Relaxed structures from a DFT study of the reaction SiH2Cl2(g) → SiH2Cl* + Cl* (dissociative adsorption; SiH2Cl goes to the Ge atom and Cl to the Sn atom) at neighbouring atoms of two dimers in one row (bare Ge and bare Sn) on otherwise H-covered Ge(001)-2×1

They can include metastable forms and reference structures, such as a clean host or a free molecule. Learned potentials proposed many of the starting structures, and made any amorphous part.

A slab (Cl2Ge111H48SiSn), relaxed in r2SCAN+rVV10 with the first 64 atoms held:
163
Lattice="16.001 0 0 0 16.001 0 0 0 27.5" pbc="T T F"
H 2 0.829 6
H 6 0.829 6
H 10.001 0.829 6
H 14.001 0.829 6
H 2 3.171 6
H 6 3.171 6
H 10.001 3.171 6
H 14.001 3.171 6
H 2 4.829 6
H 6 4.829 6
H 10.001 4.829 6
H 14.001 4.829 6
H 2 7.171 6
H 6 7.171 6
H 10.001 7.171 6
H 14.001 7.171 6
H 2 8.83 6
H 6 8.83 6
H 10.001 8.83 6
H 14.001 8.83 6
H 2 11.172 6
H 6 11.172 6
H 10.001 11.172 6
H 14.001 11.172 6
H 2 12.83 6
H 6 12.83 6
H 10.001 12.83 6
H 14.001 12.83 6
H 2 15.172 6
H 6 15.172 6
H 10.001 15.172 6
H 14.001 15.172 6
Ge 2 2 7
Ge 6 2 7
Ge 10.001 2 7
Ge 14.001 2 7
Ge 2 6 7
Ge 6 6 7
Ge 10.001 6 7
Ge 14.001 6 7
Ge 2 10.001 7
Ge 6 10.001 7
Ge 10.001 10.001 7
Ge 14.001 10.001 7
Ge 2 14.001 7
Ge 6 14.001 7
Ge 10.001 14.001 7
Ge 14.001 14.001 7
Ge 0 2 8.414
Ge 4 2 8.414
Ge 8.001 2 8.414
Ge 12.001 2 8.414
Ge 0 6 8.414
Ge 4 6 8.414
Ge 8.001 6 8.414
Ge 12.001 6 8.414
Ge 0 10.001 8.414
Ge 4 10.001 8.414
Ge 8.001 10.001 8.414
Ge 12.001 10.001 8.414
Ge 0 14.001 8.414
Ge 4 14.001 8.414
Ge 8.001 14.001 8.414
Ge 12.001 14.001 8.414
Ge 4.036 0 9.823
Ge 7.975 -0.001 9.828
Ge 15.972 0.001 9.821
Ge 4.021 3.998 9.814
Ge 7.962 4.001 9.818
Ge 12.036 4.004 9.822
Ge 15.97 4 9.82
Ge 4.029 7.999 9.818
Ge 7.974 8.002 9.825
Ge 12.041 8.002 9.822
Ge 15.974 8 9.82
Ge 4.03 12.004 9.82
Ge 7.963 11.999 9.827
Ge 12.026 11.997 9.832
Ge 15.966 12.002 9.822
Ge 12.028 15.998 9.828
Ge 2.003 -0.001 11.147
Ge 1.998 3.998 11.15
Ge 9.995 3.986 11.14
Ge 2.002 8.003 11.15
Ge 1.999 12.005 11.144
Ge 10.01 8.026 11.154
Ge 9.989 12.015 11.165
Ge 10.002 15.97 11.167
Ge 5.986 3.984 11.303
Ge 14.006 3.995 11.319
Ge 5.999 8.008 11.309
Ge 14.01 8.006 11.32
Ge 5.991 12.021 11.321
Ge 14.003 12.008 11.324
Ge 6.003 15.99 11.322
Ge 14.004 15.996 11.316
Ge 2.003 1.998 12.513
Ge 10.008 1.989 12.504
Ge 2 6 12.509
Ge 10.029 6.009 12.496
Ge 2.004 10.006 12.508
Ge 2.003 14.002 12.513
Ge 10.031 10.012 12.557
Ge 9.981 13.983 12.57
Ge 5.964 5.99 12.744
Ge 5.999 1.996 12.774
Ge 14.007 1.994 12.778
Ge 14.022 5.999 12.771
Ge 5.994 10.006 12.76
Ge 14.014 10.004 12.782
Ge 6.036 14.01 12.807
Ge 13.992 14.007 12.789
Ge 8.074 5.919 14.031
Ge 0.121 1.996 14.072
Ge 3.886 1.995 14.072
Ge 8.121 1.983 14.052
Ge 11.89 1.98 14.064
Ge 0.127 6.001 14.076
Ge 3.876 5.998 14.074
Ge 11.912 5.987 14.067
Ge 0.127 10.008 14.07
Ge 3.889 10.013 14.062
Ge 11.927 10.079 14.112
Ge 8.071 10.188 14.091
Ge 0.117 14.001 14.067
Ge 3.895 14.003 14.06
Ge 11.888 13.97 14.097
Ge 8.118 13.916 14.157
Ge 8.829 8.048 14.894
Ge 0.753 3.997 15.334
Ge 3.248 3.995 15.334
Ge 8.788 3.963 15.313
Ge 11.277 3.987 15.324
Ge 0.761 8.007 15.329
Ge 3.257 8.012 15.32
Ge 11.312 8.019 15.288
Ge 0.761 12.006 15.332
Ge 3.257 12.009 15.329
Ge 0.756 15.997 15.333
Ge 3.251 15.994 15.331
Ge 8.738 15.988 15.309
Ge 11.238 15.989 15.327
Ge 11.286 12.023 15.46
Sn 8.577 12.011 16.035
H 5.98 5.886 16.587
H 8.229 3.993 16.746
H 12.178 12.012 16.722
H 0.22 0 16.775
H 3.788 0 16.773
H 11.774 0.025 16.77
H 8.229 0.054 16.762
H 0.222 4 16.778
H 3.786 4.006 16.778
H 11.786 4.004 16.776
H 0.234 8.002 16.775
H 3.792 8.014 16.763
H 11.603 7.972 16.798
H 0.225 12 16.774
H 3.797 12 16.77
Cl 7.186 8.334 17.504
Si 6.473 6.429 17.866
H 7.576 5.658 18.457
Cl 4.94 6.523 19.199

A slab (Cl2Ge111H48SiSn), relaxed in r2SCAN+rVV10 with the first 64 atoms held:
163
Lattice="16.001 0 0 0 16.001 0 0 0 27.5" pbc="T T F"
H 2 0.829 6
H 6 0.829 6
H 10.001 0.829 6
H 14.001 0.829 6
H 2 3.171 6
H 6 3.171 6
H 10.001 3.171 6
H 14.001 3.171 6
H 2 4.829 6
H 6 4.829 6
H 10.001 4.829 6
H 14.001 4.829 6
H 2 7.171 6
H 6 7.171 6
H 10.001 7.171 6
H 14.001 7.171 6
H 2 8.83 6
H 6 8.83 6
H 10.001 8.83 6
H 14.001 8.83 6
H 2 11.172 6
H 6 11.172 6
H 10.001 11.172 6
H 14.001 11.172 6
H 2 12.83 6
H 6 12.83 6
H 10.001 12.83 6
H 14.001 12.83 6
H 2 15.172 6
H 6 15.172 6
H 10.001 15.172 6
H 14.001 15.172 6
Ge 2 2 7
Ge 6 2 7
Ge 10.001 2 7
Ge 14.001 2 7
Ge 2 6 7
Ge 6 6 7
Ge 10.001 6 7
Ge 14.001 6 7
Ge 2 10.001 7
Ge 6 10.001 7
Ge 10.001 10.001 7
Ge 14.001 10.001 7
Ge 2 14.001 7
Ge 6 14.001 7
Ge 10.001 14.001 7
Ge 14.001 14.001 7
Ge 0 2 8.414
Ge 4 2 8.414
Ge 8.001 2 8.414
Ge 12.001 2 8.414
Ge 0 6 8.414
Ge 4 6 8.414
Ge 8.001 6 8.414
Ge 12.001 6 8.414
Ge 0 10.001 8.414
Ge 4 10.001 8.414
Ge 8.001 10.001 8.414
Ge 12.001 10.001 8.414
Ge 0 14.001 8.414
Ge 4 14.001 8.414
Ge 8.001 14.001 8.414
Ge 12.001 14.001 8.414
Ge 4.038 0 9.824
Ge 7.975 -0.001 9.829
Ge 15.974 0.001 9.819
Ge 4.024 3.999 9.815
Ge 7.96 4.001 9.819
Ge 12.035 4.002 9.818
Ge 15.972 3.999 9.817
Ge 4.031 8 9.82
Ge 7.973 8.003 9.827
Ge 12.037 8.003 9.823
Ge 15.975 8 9.818
Ge 4.032 12.003 9.822
Ge 7.96 11.998 9.829
Ge 12.023 11.997 9.832
Ge 15.968 12.002 9.82
Ge 12.028 15.999 9.827
Ge 1.999 3.996 11.148
Ge 9.996 3.985 11.137
Ge 2 12.004 11.145
Ge 2.004 15.998 11.146
Ge 2.003 8.002 11.151
Ge 10.007 8.025 11.16
Ge 9.984 12.013 11.168
Ge 10.002 15.974 11.167
Ge 5.987 3.989 11.31
Ge 14.006 3.991 11.31
Ge 6 8.008 11.317
Ge 14.009 8.005 11.312
Ge 5.991 12.017 11.329
Ge 14.002 12.012 11.316
Ge 6.005 15.992 11.326
Ge 14.006 15.998 11.311
Ge 2.004 1.997 12.511
Ge 10.006 1.992 12.506
Ge 2.001 5.997 12.507
Ge 10.022 6.003 12.494
Ge 2.004 10.005 12.51
Ge 2.005 14.001 12.513
Ge 10.022 10.011 12.566
Ge 9.984 13.985 12.567
Ge 6.002 1.999 12.781
Ge 14.008 1.995 12.773
Ge 5.965 5.993 12.757
Ge 14.019 5.994 12.756
Ge 5.991 10.003 12.779
Ge 14.012 10.009 12.765
Ge 6.037 14.01 12.811
Ge 13.996 14.01 12.781
Ge 8.079 5.922 14.042
Ge 0.12 1.995 14.068
Ge 3.884 1.996 14.073
Ge 8.125 1.996 14.062
Ge 11.893 1.984 14.061
Ge 0.116 5.994 14.061
Ge 3.871 5.999 14.081
Ge 11.914 5.982 14.051
Ge 0.116 10.011 14.058
Ge 3.879 10.003 14.078
Ge 11.934 10.083 14.099
Ge 8.067 10.192 14.124
Ge 0.117 14.002 14.064
Ge 3.894 14.001 14.064
Ge 11.896 13.977 14.089
Ge 8.124 13.927 14.155
Ge 8.85 8.047 14.898
Ge 0.747 3.997 15.328
Ge 3.243 3.994 15.334
Ge 8.795 3.974 15.332
Ge 11.283 3.991 15.321
Ge 0.728 8.004 15.308
Ge 3.215 8.002 15.325
Ge 11.331 8.019 15.267
Ge 0.751 12.005 15.329
Ge 3.248 12.008 15.332
Ge 0.754 15.997 15.33
Ge 3.249 15.995 15.331
Ge 8.744 15.997 15.309
Ge 11.245 15.993 15.323
Ge 11.31 12.028 15.449
Sn 8.611 12.04 16.039
H 12.208 12.016 16.707
H 0.216 0 16.771
H 3.783 0.001 16.774
H 11.783 0.025 16.765
H 8.239 0.053 16.764
H 0.21 4.002 16.77
H 3.773 3.997 16.779
H 8.251 4.008 16.768
H 11.807 4.011 16.768
H 0.197 7.999 16.753
H 3.688 7.988 16.783
H 11.613 7.97 16.78
H 0.212 11.998 16.769
H 3.78 12.005 16.777
H 8.322 8.056 17.041
Cl 6.146 6.255 17.489
Cl 6.006 9.594 17.736
Si 7.159 7.946 17.987
H 7.617 7.855 19.383

A slab (Cl2Ge111H48SiSn), relaxed in r2SCAN+rVV10 with the first 64 atoms held:
163
Lattice="16.001 0 0 0 16.001 0 0 0 27.5" pbc="T T F"
H 2 0.829 6
H 6 0.829 6
H 10.001 0.829 6
H 14.001 0.829 6
H 2 3.171 6
H 6 3.171 6
H 10.001 3.171 6
H 14.001 3.171 6
H 2 4.829 6
H 6 4.829 6
H 10.001 4.829 6
H 14.001 4.829 6
H 2 7.171 6
H 6 7.171 6
H 10.001 7.171 6
H 14.001 7.171 6
H 2 8.83 6
H 6 8.83 6
H 10.001 8.83 6
H 14.001 8.83 6
H 2 11.172 6
H 6 11.172 6
H 10.001 11.172 6
H 14.001 11.172 6
H 2 12.83 6
H 6 12.83 6
H 10.001 12.83 6
H 14.001 12.83 6
H 2 15.172 6
H 6 15.172 6
H 10.001 15.172 6
H 14.001 15.172 6
Ge 2 2 7
Ge 6 2 7
Ge 10.001 2 7
Ge 14.001 2 7
Ge 2 6 7
Ge 6 6 7
Ge 10.001 6 7
Ge 14.001 6 7
Ge 2 10.001 7
Ge 6 10.001 7
Ge 10.001 10.001 7
Ge 14.001 10.001 7
Ge 2 14.001 7
Ge 6 14.001 7
Ge 10.001 14.001 7
Ge 14.001 14.001 7
Ge 0 2 8.414
Ge 4 2 8.414
Ge 8.001 2 8.414
Ge 12.001 2 8.414
Ge 0 6 8.414
Ge 4 6 8.414
Ge 8.001 6 8.414
Ge 12.001 6 8.414
Ge 0 10.001 8.414
Ge 4 10.001 8.414
Ge 8.001 10.001 8.414
Ge 12.001 10.001 8.414
Ge 0 14.001 8.414
Ge 4 14.001 8.414
Ge 8.001 14.001 8.414
Ge 12.001 14.001 8.414
Ge 4.037 0 9.824
Ge 7.974 -0.001 9.829
Ge 15.97 0 9.82
Ge 4.025 3.999 9.818
Ge 7.96 4.002 9.82
Ge 12.032 4.002 9.819
Ge 15.974 3.999 9.817
Ge 4.032 7.999 9.82
Ge 7.974 8.002 9.828
Ge 12.036 8.002 9.821
Ge 15.975 8 9.818
Ge 4.034 12.003 9.822
Ge 7.961 11.999 9.828
Ge 12.025 11.999 9.828
Ge 15.968 12.004 9.818
Ge 12.025 15.999 9.828
Ge 9.994 3.988 11.141
Ge 2.003 8.001 11.15
Ge 1.999 12.007 11.142
Ge 2.001 15.998 11.144
Ge 2 3.999 11.151
Ge 10.008 8.023 11.159
Ge 9.989 12.017 11.162
Ge 9.999 15.974 11.171
Ge 5.988 3.99 11.315
Ge 14.007 3.988 11.306
Ge 6 8.005 11.318
Ge 14.008 8.006 11.312
Ge 5.993 12.016 11.33
Ge 14.003 12.015 11.311
Ge 6.004 15.993 11.326
Ge 14.001 15.995 11.313
Ge 2 1.996 12.508
Ge 10.003 1.993 12.509
Ge 2.005 6 12.514
Ge 10.02 6.005 12.502
Ge 1.999 10.007 12.503
Ge 2.002 14.002 12.513
Ge 10.029 10.017 12.552
Ge 9.98 13.983 12.569
Ge 14.021 5.99 12.748
Ge 6.002 1.999 12.783
Ge 14.002 1.992 12.771
Ge 5.972 5.996 12.768
Ge 6.002 9.999 12.776
Ge 14.012 10.015 12.758
Ge 6.036 14.01 12.81
Ge 13.988 14.006 12.786
Ge 11.923 5.972 14.046
Ge 0.115 1.992 14.063
Ge 3.88 1.994 14.069
Ge 8.124 1.995 14.069
Ge 11.89 1.981 14.063
Ge 8.086 5.923 14.062
Ge 0.113 5.992 14.059
Ge 3.873 5.996 14.097
Ge 0.113 10.016 14.053
Ge 3.879 10.011 14.063
Ge 11.936 10.087 14.09
Ge 8.089 10.184 14.107
Ge 0.113 14.002 14.063
Ge 3.893 14.004 14.062
Ge 11.886 13.969 14.098
Ge 8.118 13.919 14.158
Ge 8.894 8.046 14.914
Ge 0.737 3.993 15.325
Ge 3.23 3.984 15.337
Ge 8.797 3.97 15.343
Ge 11.286 3.988 15.325
Ge 0.708 8.007 15.307
Ge 3.195 8.017 15.312
Ge 11.366 8.016 15.252
Ge 0.751 12.006 15.328
Ge 3.247 12.009 15.328
Ge 0.751 15.997 15.329
Ge 3.245 15.996 15.33
Ge 8.74 15.99 15.311
Ge 11.24 15.99 15.326
Ge 11.288 12.017 15.458
Sn 8.578 12.018 16.038
H 6.091 8.655 16.19
H 12.184 12.004 16.718
H 0.212 0.001 16.77
H 3.78 0.003 16.773
H 8.235 0.047 16.766
H 11.778 0.024 16.769
H 0.199 3.999 16.766
H 3.745 3.965 16.785
H 8.254 4.008 16.78
H 11.817 4.011 16.769
H 0.187 8.006 16.755
H 3.675 8.046 16.782
H 11.649 7.976 16.764
H 0.213 11.994 16.769
H 3.785 11.993 16.77
Cl 5.903 6.048 17.462
Si 6.364 8.028 17.494
Cl 8.42 8.167 17.754
H 5.726 8.683 18.645
